Computed values

With r2SCAN+rVV10, we obtain for SrTh2B2O8 (space group R-3m) an enthalpy of formation of -3.38 eV/atom.
With r2SCAN+rVV10, we obtain for TiNb2As2Te2 (space group P-3m1) an enthalpy of formation of -0.76 eV/atom.
With r2SCAN+U, we obtain for CdMnAlF7 (space group P21/m) an enthalpy of formation of -3.15 eV/atom.
Calculations on LiCu3H4 (space group I-42m) with HSE06 hybrid DFT yield an enthalpy of formation of -0.08 eV/atom.
With HSE06 hybrid DFT, we obtain for NbSiO4 (space group I41/amd) an enthalpy of formation of -2.69 eV/atom.
Calculations on Heusler Co2ZrSn (space group Fm-3m) with r2SCAN meta-GGA yield an enthalpy of formation of -0.40 eV/atom.
Calculations on Sc3PS3 (space group Pm-3m) with r2SCAN+rVV10 yield an enthalpy of formation of -1.96 eV/atom.
With r2SCAN meta-GGA, we obtain for Ba3LaAlTiO8 (space group Pc) an enthalpy of formation of -3.33 eV/atom.
With r2SCAN meta-GGA, we obtain for PbCdTe2 (space group I-42d) an enthalpy of formation of -0.39 eV/atom.
Calculations on KNbWO6 (space group F-43m) with r2SCANh yield an enthalpy of formation of -2.52 eV/atom.
Calculations on Ti2BeB3 (space group Imma) with r2SCAN meta-GGA yield an enthalpy of formation of -0.88 eV/atom.
Calculations on Ba2Y9P8 (space group R-3m) with r2SCAN+rVV10 yield an enthalpy of formation of -1.56 eV/atom.
With r2SCAN meta-GGA, we obtain for FeCo3Ni4 (space group P4/mmm) an enthalpy of formation of -0.06 eV/atom.
Calculations on NbTeS4 (space group P-1) with vdW-DF3-opt2 yield an enthalpy of formation of -0.56 eV/atom.
With rev-vdW-DF2, we obtain for SrAgAs (space group P63/mmc) an enthalpy of formation of -0.83 eV/atom.
Calculations on Rb2CuAl3Te6 (space group C2/c) with r2SCANh yield an enthalpy of formation of -0.85 eV/atom.